Calculated properties

Task: estimate the diffusion Monte Carlo on cohesion (with LDA's fixed nodes) result for α-As$_{2}$Se$_{3}$.
Answer: E$_{coh}$ (DMC) 2.80 eV atom⁻¹
Experiment gives As2Se3 (phase not stated) a cohesive energy of 2.93 eV per atom (heats of formation).

Q: What does r2SCAN give for CuNiSc$_{3}$Si in Cmc2$_{1}$?
A: The V/N is 17.4 Å3/atom.